[r²SCAN+rVV10] KLiSe2 (I-42d, No. 122): optical absorption per unit volume of a small spherical particle in water between 400 and 700 nm = 14 μm²/μm³, optical absorption per unit volume of a small spherical particle in water between 700 and 1350 nm = 27 μm²/μm³
[r²SCAN+SOC] Sr2PoO4 (Pbam, No. 55): spin-orbit-induced spin splitting in the valence band = 0.00 meV, linear spin-splitting coefficient for holes = 0.00 eV Å, spin splitting ΔCB = 0.00 meV, k-linear conduction-band spin-splitting coefficient = 0.00 eV Å
[r²SCAN+U] NiTi2(PO4)3 (R-3c): occupation n_3d per Ni atom = 8.2, VBM-referenced center of mass of the occupied Ni 3d partial DOS = -5.63 eV, occupation n_3d per Ti atom = 2.0, VBM-referenced center of mass of the occupied Ti 3d partial DOS = -5.24 eV, occupation n_3p per P atom = 1.0, VBM-referenced center of mass of the occupied P 3p partial DOS = -8.01 eV
[r²SCAN+rVV10] C10H11BrO2 (P21, No. 4): CBM effective mass = 5.10 m0
[r²SCAN] Ti5CoSn3 (P63/mcm, No. 193): volume dependence of the magnetic moment, ∂ln m/∂ln V = 1.89, modulus of hydrostatic compression = 121 GPa
[r²SCAN+U] Cs2KNiF6 (I4/mmm, No. 139): cell volume per atom = 17.8 Å³ per atom
[r²SCAN] CoSn2 (C2/m, No. 12): product of resistivity and electron mean free path along the least favourable axis = 24.5 ×10⁻¹⁶ Ω m²
[r²SCAN] Mg4RhPd (P4/mmm): cell volume per atom = 17.4 Å³ per atom